First-principles data

compound & space group & theory & result \\
\hline
GaSiO₃ & P3̄1m, no. 162 & BEEF-vdW & minimum optical phonon frequency ω_min at the Γ point (imaginary modes negative) 190.1 1/cm \\
MgCuPdAu & Pmmm, no. 47 & PBEsol & bulk modulus 139 GPa \\